With r²SCAN, we obtain for TiGeSi(100) in #15 (slab thickness = 10.6 Å) a density of states within about 0.2 eV of the Fermi level of 0.454 states/eV per atom.

Calculations on Ag2W3 in #69 with GGA-PBEsol yield a density of states within about 0.2 eV of the Fermi level of 0.547 states/eV per atom.

Calculations on gamma''-NbNi3(100) in #139 (slab thickness = 5.5 Å) with GGA-PBE yield a density of states within about 0.2 eV of the Fermi level of 1.210 states/eV per atom.

With optB88-vdW, we obtain for a two-dimensional structure of CoSb2Te4 in #166 (1 ML) a density of states within about 0.2 eV of the Fermi level of 0.451 states/eV per atom, a spin polarisation near the Fermi level of 59.71 % and a largest spin moment on one atom of 0.858 μB.

With GGA-PBEsol, we obtain for TiZrSi2(010) in #26 (slab thickness = 15.5 Å) a density of states within about 0.2 eV of the Fermi level of 0.635 states/eV per atom.

Calculations on ZrSi2(110) in #70 (slab thickness = 4.4 Å) with GGA-PBE yield a density of states within about 0.2 eV of the Fermi level of 0.430 states/eV per atom.

With GGA-PBE, we obtain for CuRuTiHf(110) in #99 (slab thickness = 8.8 Å) a density of states within about 0.2 eV of the Fermi level of 0.897 states/eV per atom.

With optB86b-vdW, we obtain for A7 Sb(10-11) (slab thickness = 7.2 Å) a density of states within about 0.2 eV of the Fermi level of 0.166 states/eV per atom.

With GGA-PBE, we obtain for MgLi4(100) in #12 (slab thickness = 20.5 Å) a density of states within about 0.2 eV of the Fermi level of 0.535 states/eV per atom.

Calculations on L10 ZnPt(110) (slab thickness = 6.1 Å) with GGA-PBE (remark: doubtful) yield a density of states within about 0.2 eV of the Fermi level of 0.349 states/eV per atom.

With r²SCAN, we obtain for Ru2NbTi(110) in #123 (slab thickness = 4.3 Å) (remark: doubtful) a density of states within about 0.2 eV of the Fermi level of 0.750 states/eV per atom.

Calculations on a sheet of TaSnS3Se in Pm (2 layers) with LDA+SOC yield a density of states within about 0.2 eV of the Fermi level of 0.401 states/eV per atom.

Calculations on rock-salt ZrN(110) in #225 (slab thickness = 8.1 Å) with LDA (VWN) yield a density of states within about 0.2 eV of the Fermi level of 0.542 states/eV per atom.

Calculations on a (11-20)-oriented slab of PtCo (approx. thickness: 8 Å, orientation: {110} (parent cubic basis)) with GGA-PBEsol yield a density of states within about 0.2 eV of the Fermi level of 1.298 states/eV per atom, a spin polarisation near the Fermi level of -75.19 % and a largest spin moment on one atom of 2.038 μB.

Calculations on CoB(001) in #62 (slab thickness = 7.8 Å) with GGA-PBEsol yield a density of states within about 0.2 eV of the Fermi level of 0.733 states/eV per atom.

With LDA, we obtain for a (110)-oriented slab of GaZnNi2 (thickness: approx. 8 Å) a density of states within about 0.2 eV of the Fermi level of 0.505 states/eV per atom.